## Ag2CdSiTe3Se (space group Cm, No. 8)
r2SCAN+rVV10 results
hole mass (at 9° from a): 0.26 m_e
hole mass (along b): 1.4 m_e
hole mass (at 9° from the normal to the ab plane): 1.6 m_e